Crystal & Symmetry & Case & Functional & Remark & Result \\
\hline
PbBi$_2$Se$_4$ & No. 166 & ultrathin sheet, 2L & rVV10 & - & ionization energy 5.68 eV \\
In$_2$GaAs$_3$ & - & (11$\bar{2}$0)-oriented film, parent-cubic {110} orientation, thickness of about 11 Å, with replacement of the outermost arsenic by phosphorus & GGA-PBE & - & mean distance to the nearest neighbour 2.533 Å; height between the outermost atoms 9.003 Å; distance from a replaced site to the nearest atom of the rest of the film 2.360 Å \\
Ge7Si3 & Cm & neutral Li interstitial, 30-atom cell, Ge-rich & r²SCAN & doubtful: it includes the strain energy of another functional's geometry & formation energy 0.50 eV \\
InGaS$_2$ & No. 160 & Zn substituting for Ga, site fraction 1/7 & PBE+D3 & - & substitution energy 0.46 eV \\
GeSi$_{11}$ & No. 25 & neutral vacancy on the Si sublattice (site 6 of 7), 24-atom supercell & rSCAN & doubtful & net spin moment of the cell 0.247 μB; largest spin moment on one atom 0.028 μB \\
WSeTe & P-6m2 & neutral W-on-Te antisite, under -0.5% of biaxial strain in the (0001) plane, 24-atom cell & rev-vdW-DF2 & - & mean outward shift of the defect site's first shell of neighbours -0.244 Å; largest shift of a host atom 0.264 Å \\
indium(II) sulfide (InS) & - & ultrathin sheet & HSEsol & - & ionization energy 6.99 eV \\
PdAuSn$_8$ & No. 21 & - & GGA-PBEsol & - & density of states within about 0.2 eV of the Fermi level 0.386 states/eV per atom; shear modulus (Hill average) 22.82 GPa; Young's modulus (Hill average) 61.31 GPa; Poisson's ratio (Hill average) 0.343; longitudinal speed of sound in a polycrystal 3.334 km/s; transverse speed of sound in a polycrystal 1.628 km/s \\
AlCu & No. 123 & neutral vacancy on the Al sublattice, 32-atom supercell & revPBE & - & density of states within about 0.4 eV of the Fermi level 0.276 states/eV per atom \\
LiCuBr$_2$ & No. 31 & - & HSEsol & - & computed smallest direct gap 3.073 eV \\
Cs2SnI6 & Fm-3m & (111) surface, 20.9 Å film & r²SCAN & doubtful: it includes the strain energy of another functional's geometry & surface energy 0.06 J/m² \\
anti-NiAs-type niobium mononitride & - & (10$\bar{1}$0)-oriented surface, thickness t = 5.1 Å & GGA-PBEsol & - & surface energy 2.49 J/m² \\
TiIr$_3$O$_8$ & No. 10 & neutral vacancy on the O sublattice (site 2 of 4), relative to the pure elements, supercell of 24 atoms & MACE-MPA-0 (machine-learned potential) & - & formation energy 3.38 eV \\
Zr$_2$Sn$_2$SSe$_7$ & No. 8 & - & PBE+D3(BJ) & - & mean spacing of the layers 5.958 Å \\
Hf$_2$NbTaTiC$_5$ & No. 44 & - & PET-MAD-S 1.6 (machine-learned potential) & - & transverse speed of sound in a polycrystal 4.026 km/s; elastic Debye temperature 588.0 K \\
HfSnSSe$_3$ & No. 156 & As substituting for S, site fraction 1/4 & PBE+D3(BJ) & doubtful: the moment doesn't fit the electron count, so bands are partly filled on this k-mesh & net spin moment of the cell 0.889 μB; largest spin moment on one atom 0.135 μB \\